DFT results

InSb (F-43m), B on In's site at the intrinsic stacking fault on (111), charge 0; r2SCAN (VASP); defect relaxation volume away from the fault, in the bulk-like region -44.6 Å³
rock-salt zirconium mononitride, substitutional germanium impurity at the zirconium site; r²SCAN (remark: not checked against measurements); relaxation volume ΔV_rel 1.4 Å³; formation energy sensitivity to equibiaxial tensile strain in the (001) plane, ∂E_form/∂ε -37 meV/%; formation energy change per unit tensile strain under [100] uniaxial stress -15 meV/%
4H-SiC (P63mc), B on C's site next to F on C's site, in its lowest form at each charge; DD-r2SCAN (remark: not checked against measurements); relaxation volume in charge state 0 8.9 Å³; slope of the defect formation energy versus biaxial strain in the (001) plane (tensile positive) for charge state 0 -173 meV/%; strain derivative of the defect formation energy for uniaxial stress along [100] (tensile strain positive), charge state 0, minimum over defect orientations -156 meV/%; strain sensitivity of the defect formation energy under [100] uniaxial tensile stress, signed maximum over orientations (q = 0) 87 meV/%
disilicon dinitride oxide (Si2N2O) (Cmc21, #36), substitutional copper impurity at the silicon site, in its lowest form at each charge; HSE (remark: not checked against measurements); V_rel (q = -2, E_F = VBM) 13.4 Å³; relaxation volume of the defect with charge -2, electron chemical potential at the CBM -5.1 Å³
α-gallium(III) nitride, defect pair of a substitutional boron impurity at the gallium site and a substitutional boron impurity at the gallium site, in its lowest form at each charge; HSE (remark: the pair may not be bound; not checked against measurements); relaxation volume in charge state 0 -26.4 Å³; slope of the defect formation energy versus biaxial strain in the (001) plane (tensile positive) for charge state 0 506 meV/%; strain derivative of the defect formation energy for uniaxial stress along [100] (tensile strain positive), charge state 0, minimum over defect orientations 171 meV/%; strain sensitivity of the defect formation energy under [100] uniaxial tensile stress, signed maximum over orientations (q = 0) 173 meV/%
dipalladium silicide (Pd2Si) (P-62m, #189), interstitial oxygen diffusion, at the highest saddle for diffusion in three dimensions, O next to 1 Si and 1 Pd; r²SCAN (remark: rough, from a coarse k-mesh); relaxation volume ΔV_rel 15.5 Å³
diamond cubic elemental silicon (Fd-3m, #227), defect pair of a substitutional tin atom and a substitutional nitrogen atom, in its lowest form at each charge; DD-r2SCAN; relaxation volume in charge state 0 -11.5 Å³; slope of the defect formation energy versus biaxial strain in the (001) plane (tensile positive) for charge state 0 90 meV/%; strain derivative of the defect formation energy for uniaxial stress along [110] (tensile strain positive), charge state 0, minimum over defect orientations -1 meV/%; strain sensitivity of the defect formation energy under [110] uniaxial tensile stress, signed maximum over orientations (q = 0) 85 meV/%
alpha-titanium, substitutional iridium atom; GGA-PBEsol (remark: this method missed its lab check); relaxation volume ΔV_rel -4.6 Å³; formation energy sensitivity to equibiaxial tensile strain in the (001) plane, ∂E_form/∂ε 31 meV/%; lowest slope of formation energy vs. tensile strain among defect orientations, uniaxial stress along [100] -63 meV/%; dE_f/dε for uniaxial stress ∥ [100] (ε > 0 in tension, max. over orientations) 45 meV/%